Simulation summary

| compound | space group | case | theory | remark | ΔE_sub [eV] |
|---|---|---|---|---|---|
| MnZn2PN4 | Fmm2 | In_Zn, 1 in 8 | DFT (LDA) | doubtful: it includes the strain energy of another functional's geometry | 0.99 |